{"formula": "CuZn4O5", "sg": "I-4m2", "xc": "DFT-r2SCAN", "formation energy per atom [eV/atom]": -1.4}
{"formula": "trigonal Be₂Cd₄Se₃Te₃", "sg": "P3m1", "xc": "DFT (LDA)", "formation energy per atom [eV/atom]": -0.3}
{"formula": "monoclinic Sr₂InTaO₆", "sg": "C2/m", "xc": "DFT (LDA)", "remark": "doubtful: it includes the strain energy of another functional's geometry", "formation energy per atom [eV/atom]": -3.1}
{"formula": "delta-Ni₂Al₃", "xc": "DFT-r2SCAN", "formation energy per atom [eV/atom]": -0.6, "measured": "formation enthalpy = -67.5 kcal/mol (298 K)"}
{"formula": "trigonal Ge₇C", "sg": "P3m1", "xc": "DFT-PBEsol", "formation energy per atom [eV/atom]": 0.3}
{"formula": "K2SnI6", "sg": "P4/mnc", "xc": "MACE-MPA-0 (machine-learned potential)", "formation energy per atom [eV/atom]": -1.0}
{"formula": "orthorhombic InGaSb₂", "sg": "Ima2", "xc": "DFT (LDA)", "formation energy per atom [eV/atom]": -0.1}
{"formula": "orthorhombic PdIn₂Zn", "sg": "Pmm2", "xc": "MACE-MPA-0 (machine-learned potential)", "formation energy per atom [eV/atom]": -0.2}